{"formula": "As4Cd2Sn", "sg": "Pnma, no. 62", "xc": "r2SCAN+rVV10", "occupied As 4s band center relative to the valence band maximum [eV]": -10.92, "number of electrons in occupied 4p states per As atom": 3.8, "occupied As 4p band center relative to the valence band maximum [eV]": -3.07}
{"formula": "AlAsSeZn", "sg": "R3m, no. 160", "xc": "r2SCAN", "occupied As 4p band center relative to the valence band maximum [eV]": -2.20, "number of electrons in occupied 4p states per Se atom": 5.0, "occupied Se 4p band center relative to the valence band maximum [eV]": -2.93}
{"formula": "Br2Pb3Po2", "sg": "C2/m, no. 12", "xc": "r2SCAN+rVV10", "occupied Br 4p band center relative to the valence band maximum [eV]": -3.20}
{"formula": "AgCl8Ga2Tl", "sg": "R-3, no. 148", "xc": "r2SCAN+rVV10", "occupied Ga 4s band center relative to the valence band maximum [eV]": -8.50, "number of electrons in occupied 4p states per Ga atom": 1.5, "number of electrons in occupied 3p states per Cl atom": 5.4, "occupied Cl 3p band center relative to the valence band maximum [eV]": -2.35}
{"formula": "CeFeI6", "sg": "P-31m, no. 162", "xc": "r2SCAN+U+rVV10", "occupied I 5p band center relative to the valence band maximum [eV]": -1.59}
{"formula": "Br6CaRbU", "sg": "P-31c, no. 163", "xc": "r2SCAN+U", "occupied Br 4p band center relative to the valence band maximum [eV]": -3.29}
{"formula": "Cs2Ga6Ge3Te14", "sg": "P-3m1, no. 164", "xc": "r2SCAN+rVV10", "occupied Ge 4s band center relative to the valence band maximum [eV]": -8.27, "number of electrons in occupied 4p states per Ge atom": 2.4, "number of electrons in occupied 5s states per Te atom": 1.7, "occupied Te 5s band center relative to the valence band maximum [eV]": -10.79, "number of electrons in occupied 5p states per Te atom": 4.3, "occupied Te 5p band center relative to the valence band maximum [eV]": -2.29}
{"formula": "GeSbTe", "sg": "Pnna, no. 52", "xc": "r2SCAN+rVV10", "occupied Sb 5p band center relative to the valence band maximum [eV]": -2.57, "number of electrons in occupied 5s states per Te atom": 1.8, "occupied Te 5s band center relative to the valence band maximum [eV]": -10.77, "number of electrons in occupied 5p states per Te atom": 4.2, "occupied Te 5p band center relative to the valence band maximum [eV]": -2.26}
{"formula": "Cl6HgTl2Zn", "sg": "C2/m, no. 12", "xc": "r2SCAN+rVV10", "occupied Zn 3d band center relative to the valence band maximum [eV]": -5.46, "number of electrons in occupied 3p states per Cl atom": 5.6, "occupied Cl 3p band center relative to the valence band maximum [eV]": -1.83}
{"formula": "Tl5Se2Br", "sg": "I4/mcm", "xc": "r2SCAN+rVV10", "occupied Br 4p band center relative to the valence band maximum [eV]": -3.29}
{"formula": "Cl6CsHgLa", "sg": "P-31c, no. 163", "xc": "r2SCAN+rVV10", "occupied Hg 5d band center relative to the valence band maximum [eV]": -4.83, "number of electrons in occupied 3p states per Cl atom": 5.6, "occupied Cl 3p band center relative to the valence band maximum [eV]": -1.21}
{"formula": "Ga3PTe3", "sg": "Cm, no. 8", "xc": "r2SCAN+rVV10", "occupied Te 5s band center relative to the valence band maximum [eV]": -11.67, "number of electrons in occupied 5p states per Te atom": 4.2, "occupied Te 5p band center relative to the valence band maximum [eV]": -3.30}
{"formula": "Ba3Bi3Ga", "sg": "Cmce, no. 64", "xc": "r2SCAN+rVV10", "occupied Bi 6s band center relative to the valence band maximum [eV]": -10.20, "number of electrons in occupied 6p states per Bi atom": 4.4, "occupied Bi 6p band center relative to the valence band maximum [eV]": -1.46}
{"formula": "Ag2CdSSnTe3", "sg": "Cm, no. 8", "xc": "r2SCAN+rVV10", "occupied S 3p band center relative to the valence band maximum [eV]": -3.56}
{"formula": "vacancy-ordered double perovskite Cs2SnCl6", "sg": "Fm-3m", "xc": "r2SCAN+rVV10", "occupied Cl 3p band center relative to the valence band maximum [eV]": -1.12}
{"formula": "KTlCdBr4", "sg": "P21/m", "xc": "r2SCAN+rVV10", "occupied Cd 4d band center relative to the valence band maximum [eV]": -7.17, "number of electrons in occupied 4p states per Br atom": 5.6, "occupied Br 4p band center relative to the valence band maximum [eV]": -1.23}
{"formula": "Cd3In2Te6", "sg": "C2, no. 5", "xc": "r2SCAN+rVV10", "occupied Te 5s band center relative to the valence band maximum [eV]": -10.77, "number of electrons in occupied 5p states per Te atom": 4.7, "occupied Te 5p band center relative to the valence band maximum [eV]": -2.08}
{"formula": "K3In3SnS8", "sg": "R-3m", "xc": "r2SCAN+rVV10", "occupied Sn 5s band center relative to the valence band maximum [eV]": -7.14, "number of electrons in occupied 5p states per Sn atom": 2.0, "number of electrons in occupied 3p states per S atom": 4.8, "occupied S 3p band center relative to the valence band maximum [eV]": -1.65}
{"formula": "I2PbY2", "sg": "P-3m1, no. 164", "xc": "r2SCAN+rVV10", "occupied I 5p band center relative to the valence band maximum [eV]": -4.06}
{"formula": "Cl2HgITl", "sg": "P21/m, no. 11", "xc": "r2SCAN+rVV10", "occupied I 5p band center relative to the valence band maximum [eV]": -1.01, "number of electrons in occupied 3p states per Cl atom": 5.5, "occupied Cl 3p band center relative to the valence band maximum [eV]": -1.73}
{"formula": "Br6CuHgTl2", "sg": "C2/m, no. 12", "xc": "r2SCAN+U+rVV10", "occupied Hg 5d band center relative to the valence band maximum [eV]": -6.30, "number of electrons in occupied 4p states per Br atom": 5.4, "occupied Br 4p band center relative to the valence band maximum [eV]": -1.91}
{"formula": "AgLi3Te6Th2", "sg": "C2/m, no. 12", "xc": "r2SCAN+rVV10", "occupied Te 5s band center relative to the valence band maximum [eV]": -10.44, "number of electrons in occupied 5p states per Te atom": 4.7, "occupied Te 5p band center relative to the valence band maximum [eV]": -2.06}
{"formula": "AuBaTe3Y", "sg": "P21/m, no. 11", "xc": "r2SCAN+rVV10", "occupied Te 5s band center relative to the valence band maximum [eV]": -11.08, "number of electrons in occupied 5p states per Te atom": 4.8, "occupied Te 5p band center relative to the valence band maximum [eV]": -2.57}
{"formula": "Br2Cl4GdRb3", "sg": "C2, no. 5", "xc": "r2SCAN+rVV10", "occupied Br 4p band center relative to the valence band maximum [eV]": -0.57, "number of electrons in occupied 3p states per Cl atom": 5.6, "occupied Cl 3p band center relative to the valence band maximum [eV]": -1.25}